DFT results

Formula, Symmetry, System, Theory, Remark, Result
TaW₅, No. 123, under biaxial strain of -2% in the (001) plane, PET-OMAD-S (machine-learned potential), -, "energy relative to the unstrained cell 17.20 meV/atom; mean in-plane stress, positive in tension -8.900 GPa"
Sn₇Ge₇Si₂, No. 156, under biaxial strain of -1% in the (10-10) plane, PET-MAD-S 1.6 (machine-learned potential), -, "energy relative to the unstrained cell 1.663 meV/atom; mean in-plane stress, positive in tension -1.016 GPa"
RuLaNaCsO₆, No. 216, -, MACE-MPA-0 (machine-learned potential), -, formation energy -1.8 eV per atom
MgGeO₃ ilmenite, -, uniaxially strained by -0.5% along [1-100], optPBE-vdW, doubtful, hole mass (harmonic mean over directions) 1.944 m_e
In₂Ta₃Hf₃, No. 107, -, MACE-MPA-0 (machine-learned potential), -, volume 20 Å³ per atom
GaCoRuTa, No. 216, under biaxial strain of +1% in the (111) plane, OFR2, -, volume 14 Å³ per atom
Li₂MgSiS₄, No. 121, -, PET-OMat-S (machine-learned potential), -, bulk modulus 44 GPa
Fe2WCSn, P4/mmm, +1% biaxial strain in the (001) plane, PBEsol, -, volume 13 Å³ per atom